Formula  Space group  Case  Theory  Remark  Result
germanium-I  -  Pt_Ge center, net spin moment: 1 μB for charge -1, 0 μB for charge -2  DD-r²SCAN + one-dimensional multiphonon theory with HSE06 coupling  the spin is unsure; the carrier changes its orbital on the way; from an extrapolated curve; other routes probably dominate; such values missed their lab check badly, and real capture can be far faster  direct MPE hole capture cross section at 300 K (initial charge -2) 1.3e-21 cm²
Mo(110) surface with a 1/2 ML (2×1) oxygen overlayer in threefold sites  -  O atom (bonded to C, and to 2 Mo of the surface) of intact adsorbed RuCpEt(CO)2, surface coverage 0.89 nm⁻²  r²SCAN ΔSCF on r²SCAN+rVV10 geometries  its lab check passed, but had no case like this  O 1s binding energy (referenced to the Fermi level, calibrated to one measured line) 531.66 eV
gas-phase dissociative electron attachment e⁻ + Rh(allyl)(CO) → Rh(allyl)⁻ + CO  -  -  ωB97M-V//ωB97X-D3(BJ)  not checked against measurements  0 K thermochemical threshold energy 1.71 eV
amorphous Si3N4 with 4.3 NH2 and 4.3 NH per 100 Å² of surface  -  reaction C6H5S* + H* → PhSH at a full inhibitor layer of benzenethiol (bound by PhSH + NH2* → C6H5S* + NH3; 3.4 per nm²), 1.16 nm² surface unit cell  rev-vdW-DF2//r²SCAN+rVV10  r2SCAN+rVV10 missed its lab check on layers' densities and losses; from a constrained structure, not a true saddle; its edge-sharing tetrahedra may be unusually reactive; one patch of a glass that a learned potential made; the slab has a lower form  activation energy (E_act) 2.68 eV
amorphous InGaZnO4 (cooled at 3 K/ps)  -  Zn atom (bonded to 4 O; 3.04 Å from the defect) at interstitial H (charge -1; as H on metal; nearest metals In at 1.8 Å, Ga at 2.7 Å, Zn at 2.9 Å, Ga at 2.9 Å and In at 2.9 Å)  DFT (r2SCAN)  such values missed their lab check; a learned potential made the glass; usually not the lowest form at this charge; includes a lasting rearrangement of the glass  nuclear quadrupole coupling constant C_Q of ⁶⁷Zn 21.2 MHz; EFG asymmetry parameter η 0.66
Mo(NMe2)4 adsorbed on amorphous Si2N2O with 1.7 NH2, 3.4 OH and 3.4 NH per nm²  -  undissociated, 0.85 molecules/nm²  rev-vdW-DF2//r²SCAN+rVV10  not checked against measurements; one small patch, and a learned potential made the glass; the surface is metastable, as it has a lower form  adsorption energy (negative if bound) -0.71 eV
reaction Cu(dmap)* + H* → Cu* + Hdmap* on Al-terminated θ-CuAl2(001)  -  Hdmap: 1-dimethylamino-2-propanol, dmap: 1-dimethylamino-2-propoxide  r²SCAN+rVV10//rev-vdW-DF2  the same calculation in rev-vdW-DF2 missed its lab check; the saddle is only one stage's, and another may be higher; DFT didn't follow the whole path  E_TS − E_IS, with the reactants adsorbed separately as the initial state 1.87 eV
Cu2CaSi2  I4/mmm  (101)-oriented single crystal, current in the (101) plane at 90° to [010], completely diffuse boundary scattering at the surfaces  r²SCAN + a Boltzmann size-effect model  not checked against measurements; its bulk resistivity comes from a calculation that missed its lab check  thin-film resistivity at 295 K and 5 nm thickness 16.2 μΩ·cm; thin-film resistivity at 295 K and 10 nm thickness 11.9 μΩ·cm; thin-film resistivity at 295 K and 20 nm thickness 9.56 μΩ·cm
H adsorbed on clean W(110), coverage 28.3 nm⁻²  -  surface unit cell of 0.85 nm²  r²SCAN+rVV10  -  pre-modification mean Bader charge of surface W that becomes bonded to 5 added H -0.07 e; average Bader charge on surface W atoms with 5 added H, after surface modification 0.67 e; mean d(W–W) of intact back bonds, pre-modification, surface W receiving 5 added H 2.717 angstrom; mean bond distance from surface W carrying 5 added H to its back-bonded W neighbors, intact bonds, after modification 2.785 angstrom
clean (100)-oriented TiN surface  -  Cl atom (in C3H7Cl2Si; bonded to Si, and to Ti of the surface; one of 2 alike) of reacted Si(nPr)Cl3 (split into C3H7Cl2Si (on Ti) and Cl (on Ti)), surface coverage 0.86 nm⁻²  r²SCAN ΔSCF on r²SCAN+rVV10 geometries  its lab check passed, but had no case like this; other products may be lower  Cl 2p3/2 binding energy (referenced to the Fermi level, calibrated to one measured line) 199.87 eV
bixbyite In2O3  Ia-3  Rh on In's site, S6-symmetric In site, neutral, 1e20 defects/cm³  r²SCAN + T-matrix and Boltzmann transport  this method missed its lab check  lattice thermal conductivity at 300 K with a boundary scattering length of 20 nm 3.68 W/mK; lattice thermal conductivity at 300 K with a boundary scattering length of 100 nm 6.17 W/mK; lattice thermal conductivity at 300 K with a boundary scattering length of 1000 nm 10.4 W/mK
amorphous phase of In-Ga-Zn-O with 1:1:4 cation stoichiometry  -  Zn atom (bonded to 4 O; 3.61 Å from the defect) at an O vacancy holding one H (charge -1; as H on metal; the missing O was bonded to 1 In and 3 Zn; nearest metals Zn at 1.6 Å, Zn at 1.8 Å, In at 2.0 Å, Zn at 2.1 Å and Zn at 3.5 Å)  DFT (r2SCAN)  not checked against measurements; a learned potential made the glass; it may ionize in a larger cell; metals trap two of the electrons, and in HSE06 such forms are almost never as stable as charge +1; without the cell's charged background, about 0.2 eV higher per unit of positive charge; with the core hole its sign may differ  initial-state Zn 1s core-level binding energy shift relative to the Zn average in the defect-free film 0.40 eV; initial-state chemical shift of the Zn 1s XPS binding energy from the same atom's defect-free value 0.11 eV